Computed values

At the PBEsol level, Cu6AlSi (Pmm2) shows a phonon-limited resistivity at 300 K along the best direction of 4.29 μΩ cm, a ratio of the highest to the lowest resistivity by direction of 1.85, a phonon-limited resistivity at 77 K by Ziman's formula of 0.84 μΩ cm, a rise of the phonon-limited resistivity with temperature at 300 K of 0.372 % per K, a Drude lifetime of the electrons at 300 K of 15.7 fs and a plasma energy in PBEsol of 7.19 eV. According to r2SCAN, LuFeCoSi$_2$ (I-4m2) has a phonon-limited resistivity at 300 K along the best direction of 8.43 μΩ cm, a ratio of the highest to the lowest resistivity by direction of 1.91, a phonon-limited resistivity at 77 K by Ziman's formula in r2SCAN of 1.57 μΩ cm, a rise of the phonon-limited resistivity with temperature at 300 K in r2SCAN of 0.391 % per K, a Drude lifetime of the electrons at 300 K in r2SCAN of 20.1 fs and a plasma energy in r2SCAN of 4.44 eV. According to r2SCAN, Mg2InB2 (P63/mmc) (spin-orbit: if heavy) has a phonon-limited resistivity at 300 K along the best direction of 8.35 μΩ cm, a ratio of the highest to the lowest resistivity by direction of 2.93, a phonon-limited resistivity at 77 K by Ziman's formula in r2SCAN, with any correction for spin-orbit coupling of 1.84 μΩ cm, a rise of the phonon-limited resistivity with temperature at 300 K in r2SCAN, with any correction for spin-orbit coupling of 0.389 % per K, a Drude lifetime of the electrons at 300 K in r2SCAN, with any correction for spin-orbit coupling of 12.9 fs and a plasma energy in r2SCAN, with any correction for spin-orbit coupling of 5.96 eV. According to PBEsol, Mg$_2$Ni$_3$Ge (R-3m) has a phonon-limited resistivity at 300 K along the best direction of 5.82 μΩ cm, a ratio of the highest to the lowest resistivity by direction of 3.77, a phonon-limited resistivity at 77 K by Ziman's formula of 1.46 μΩ cm, a rise of the phonon-limited resistivity with temperature at 300 K of 0.374 % per K, a Drude lifetime of the electrons at 300 K of 29.1 fs and a plasma energy in PBEsol of 3.84 eV. At the PBEsol level, full-Heusler Co$_2$FeSi shows a phonon-limited resistivity at 300 K along the best direction of 7.02 μΩ cm, a mean spin polarisation of a current that phonons alone scatter of 95 %, a size of the mean spin polarisation of a current that phonons alone scatter of 95 % and a largest spin polarisation along any direction of a current that phonons alone scatter of 95 %. At the PBEsol level, FeCo$_9$ (P4/m) shows a phonon-limited resistivity at 300 K along the best direction of 2.47 μΩ cm, a mean spin polarisation of a current that phonons alone scatter of 92 %, a size of the mean spin polarisation of a current that phonons alone scatter of 92 % and a largest spin polarisation along any direction of a current that phonons alone scatter of 93 %. At the PBEsol level, ThMn$_2$Ge$_2$ (I4/mmm) shows a phonon-limited resistivity at 300 K along the best direction of 63.25 μΩ cm, a size of the mean spin polarisation of a current that phonons alone scatter of 0.00 % and a largest spin polarisation along any direction of a current that phonons alone scatter of 0.00 %. According to PBEsol, Fe$_5$CoNi$_4$ (P4/m) has a phonon-limited resistivity at 300 K along the best direction of 4.29 μΩ cm, a mean spin polarisation of a current that phonons alone scatter of 82 %, a size of the mean spin polarisation of a current that phonons alone scatter of 82 % and a largest spin polarisation along any direction of a current that phonons alone scatter of 85 %. At the r2SCAN level, Mg$_2$InH (P4/nmm) (spin-orbit: if heavy) shows a phonon-limited resistivity at 300 K along the best direction of 8.08 μΩ cm, a ratio of the highest to the lowest resistivity by direction of 4.00, a phonon-limited resistivity at 77 K by Ziman's formula in r2SCAN, with any correction for spin-orbit coupling of 2.04 μΩ cm, a rise of the phonon-limited resistivity with temperature at 300 K in r2SCAN, with any correction for spin-orbit coupling of 0.362 % per K, a Drude lifetime of the electrons at 300 K in r2SCAN, with any correction for spin-orbit coupling of 9.8 fs and a plasma energy in r2SCAN, with any correction for spin-orbit coupling of 6.80 eV. According to PBEsol, Zr5Al2SiN (C2/m) has a phonon-limited resistivity at 300 K along the best direction of 109.56 μΩ cm, a ratio of the highest to the lowest resistivity by direction of 2.38, a phonon-limited resistivity at 77 K by Ziman's formula of 31.15 μΩ cm, a rise of the phonon-limited resistivity with temperature at 300 K of 0.358 % per K, a Drude lifetime of the electrons at 300 K of 5.1 fs and a plasma energy in PBEsol of 2.38 eV. At the r2SCAN level, Na$_2$NiBeGa$_4$As$_3$ (R3m) (spin-orbit: if heavy) shows a phonon-limited resistivity at 300 K along the best direction of 19.01 μΩ cm, a ratio of the highest to the lowest resistivity by direction of 716.00, a phonon-limited resistivity at 77 K by Ziman's formula in r2SCAN, with any correction for spin-orbit coupling of 4.43 μΩ cm, a rise of the phonon-limited resistivity with temperature at 300 K in r2SCAN, with any correction for spin-orbit coupling of 0.364 % per K, a Drude lifetime of the electrons at 300 K in r2SCAN, with any correction for spin-orbit coupling of 19.6 fs and a plasma energy in r2SCAN, with any correction for spin-orbit coupling of 2.96 eV. According to r2SCAN, CsCu4S3 (P4/mmm) has a phonon-limited resistivity at 300 K along the best direction of 68.55 μΩ cm, a ratio of the highest to the lowest resistivity by direction of 17.35, a phonon-limited resistivity at 77 K by Ziman's formula in r2SCAN of 19.46 μΩ cm, a rise of the phonon-limited resistivity with temperature at 300 K in r2SCAN of 0.352 % per K, a Drude lifetime of the electrons at 300 K in r2SCAN of 12.1 fs and a plasma energy in r2SCAN of 2.01 eV.